{"formula": "tetragonal pentatantalum trisilicide", "case": "carbon in an interstitial position", "xc": "DFT (r2SCAN)", "binding energy E_b of one inserted C atom [eV]": -1.68, "ΔV_rel(C_i) [Å3]": 8.7, "change in total magnetization of the cell upon insertion of one C atom [μ_B]": 0.00}
{"formula": "Ca2CdSe3", "sg": "Cc", "xc": "r2SCAN+rVV10", "ionisation energy of a hydrogen-like donor [meV]": 96.9, "effective Bohr radius of a hydrogenic donor [angstrom]": 10.8, "static dielectric constant for point-charge screening": 7.0}
{"formula": "MgCdSn2P4", "sg": "I-4", "xc": "DFT (r2SCAN)", "r2SCAN high-frequency relative permittivity": 9.22}
{"formula": "Sc8C4N", "sg": "C2/m", "xc": "DFT (r2SCAN)", "net spin moment [μB per atom]": 0.1}
{"formula": "Pb15TiO17", "sg": "Pmm2", "xc": "DFT (r2SCAN)", "formation energy [eV/atom]": -1.4}
{"formula": "Sr2GaNbO6", "sg": "I4/m", "xc": "r2SCAN+rVV10", "cell volume per atom [Å³/atom]": 12}
{"formula": "FeSc17Ir6O36", "sg": "P1", "xc": "DFT (r2SCAN)", "remark": "the magnetic order is undecided", "net spin moment [μB per atom]": 0.1}
{"formula": "trisodium oxybromide antiperovskite", "xc": "r2SCAN+rVV10", "mass density [g/cm³]": 2.98, "formation energy with respect to competing phases [meV atom⁻¹]": -7, "crystal binding energy relative to isolated atoms [eV/atom]": 3.12}